Simulation summary

OsCe2LiO6 (P21/c) was studied in SevenNet-0 (machine-learned potential), where its bulk modulus B0 equals 100 GPa. Within MACE-MPA-0 (machine-learned potential), Pb3GeTeSSe2 (C2/m) is found to have a bulk modulus B0 of 44 GPa. Within r²SCAN, PbRuLaSi (P21/m) is found to have a bulk modulus B0 of 97 GPa. HgPb3SSe3 (Cm) was studied in LDA, where its bulk modulus B0 equals 31 GPa. Within BLYP, BaAu2 (Cmmm) is found to have a bulk modulus B0 of 45 GPa. Within EAM (force field), W2MoPt (R-3m) is found to have a bulk modulus B0 of 148 GPa. Within r²SCAN, CdAg6Mg5 (Immm) is found to have a bulk modulus B0 of 74 GPa. Within PBEsol, CdHgSTe (R3m) is found to have a bulk modulus B0 of 48 GPa. Within SevenNet-0 (machine-learned potential), ZrW2 (P63/mmc) is found to have a bulk modulus B0 of 212 GPa. Within PET-OMat-S (machine-learned potential), InRh7 (Fm-3m) is found to have a bulk modulus B0 of 220 GPa. CuSbTe2 (copper antimony ditelluride) (Cmmm) was studied in PBEsol, where its bulk modulus B0 equals 68 GPa. Within MACE-MPA-0 (machine-learned potential), In2GaPBi2 (I-4m2) is found to have a bulk modulus B0 of 44 GPa. AsFCl2 (Cm) was studied in rev-vdW-DF2, where its bulk modulus B0 equals 9 GPa. GaInAs2 (Pmm2) was studied in r²SCAN (remark: doubtful: the cell is unstable against strain in DFT), where its bulk modulus B0 equals 67 GPa. Within MACE-MPA-0 (machine-learned potential), SnGaZn2Co2 (Amm2) is found to have a bulk modulus B0 of 108 GPa. NbTa4Mo (C2/m) (on the lattice of NbW4Mo) was studied in r²SCAN, where its bulk modulus B0 equals 281 GPa.